Simulation summary

## Co3CuAl4 (110) surface (P2/m), 4.6 Å thick
PBEsol+SOC results
D(E) averaged from about 0.2 eV below to about 0.2 eV above E_F: 0.773 states/eV per atom
maximum site-projected spin moment: 0.616 Bohr magnetons
largest single-atom μ_orb (magnitude): 0.035 Bohr magnetons

## Ta5W3 (110) surface (P4/mmm), 6.8 Å thick
r²SCAN+SOC results
remark: doubtful
D(E) averaged from about 0.2 eV below to about 0.2 eV above E_F: 0.864 states/eV per atom

## SnAu, (110)-oriented slab, about 15 Å thick, with bismuth in place of the outermost tin
PBEsol results
D(E) averaged from about 0.2 eV below to about 0.2 eV above E_F: 0.405 states/eV per atom

## TaRh3, (0001)-oriented slab, about 11 Å thick, with cobalt in place of the outermost rhodium
PBEsol results
D(E) averaged from about 0.2 eV below to about 0.2 eV above E_F: 0.960 states/eV per atom
spin polarisation of the electronic states near the Fermi level: -45.31 %
maximum site-projected spin moment: 1.360 Bohr magnetons

## Ti2WMoC4 (11-20) surface (R3m), 7.6 Å thick
HSEsol results
D(E) averaged from about 0.2 eV below to about 0.2 eV above E_F: 0.277 states/eV per atom

## Y4SiAs2Se (I-4m2), (100) surface, 14.3 Å film
r2SCAN results
D(E) averaged from about 0.2 eV below to about 0.2 eV above E_F: 0.115 states/eV per atom

## Ca2Zn3 (100) surface (Immm), 8.8 Å thick
PBEsol results
D(E) averaged from about 0.2 eV below to about 0.2 eV above E_F: 0.663 states/eV per atom

## ZrAu2Al2, (100)-oriented slab, ~8 Å thick
PBEsol results
D(E) averaged from about 0.2 eV below to about 0.2 eV above E_F: 0.593 states/eV per atom

## CrP2, (100)-oriented slab, ~7 Å thick
r2SCAN results
D(E) averaged from about 0.2 eV below to about 0.2 eV above E_F: 0.510 states/eV per atom

## Ag2Te2Se (C2/m), (010) surface, 8.2 Å film
PBEsol results
D(E) averaged from about 0.2 eV below to about 0.2 eV above E_F: 0.391 states/eV per atom

## LaPtInGa2 (P4/nmm)
HSE06 results
D(E) averaged from about 0.2 eV below to about 0.2 eV above E_F: 0.361 states/eV per atom

## Pt2AuAg8 (001) surface (C2/m), 18.3 Å thick
r2SCAN results
D(E) averaged from about 0.2 eV below to about 0.2 eV above E_F: 0.293 states/eV per atom